crystal & space group & system & theory & remark & result \\
\hline
HfNiSi$_2$ & Pmn2$_1$ & - & optB88-vdW & - & density of states within about 0.2 eV of the Fermi level 0.272 states/eV per atom \\
B1 HfC(001) & - & 16.3 Å thick film & LDA & - & density of states within about 0.2 eV of the Fermi level 0.133 states/eV per atom \\
theta-Al$_2$Cu(100) & - & 11.9 Å thick film & PW91 & - & density of states within about 0.2 eV of the Fermi level 0.397 states/eV per atom \\
WGeSi & I4mm & - & PBE & - & density of states within about 0.2 eV of the Fermi level 0.161 states/eV per atom; mean Fermi velocity 4.920 10⁵ m/s \\
PtCuAl$_2$(001) & P2$_1$ & 9.6 Å thick film & AM05 & - & density of states within about 0.2 eV of the Fermi level 0.311 states/eV per atom \\
MnAlGe & - & (100) surface slab, about 10 Å thick, with sodium in place of the outermost manganese & PBE & - & density of states within about 0.2 eV of the Fermi level 0.497 states/eV per atom; spin polarisation near the Fermi level -7.33 %; largest spin moment on one atom 2.356 μB \\
Hf$_2$NiCu & Amm2 & - & PBEsol & - & density of states within about 0.2 eV of the Fermi level 0.987 states/eV per atom; mean Fermi velocity 2.199 10⁵ m/s \\
Cr$_2$VAs$_2$I$_2$(001) & C2/m & 12.2 Å thick film & PBEsol & - & density of states within about 0.2 eV of the Fermi level 0.454 states/eV per atom; spin polarisation near the Fermi level 52.62 %; largest spin moment on one atom 2.949 μB \\
L12 MgAg$_3$ & - & - & WC & - & density of states within about 0.2 eV of the Fermi level 0.292 states/eV per atom; mean Fermi velocity 11.97 10⁵ m/s \\
Zr$_2$NbN$_3$(010) & Immm & 9.1 Å thick film & PBEsol & doubtful & density of states within about 0.2 eV of the Fermi level 0.425 states/eV per atom \\
orthorhombic PtSi & - & - & PBEsol & - & density of states within about 0.2 eV of the Fermi level 0.238 states/eV per atom \\
GaNbSi$_2$(001) & P2$_1$ & 5.0 Å thick film & PBE & doubtful & density of states within about 0.2 eV of the Fermi level 0.385 states/eV per atom \\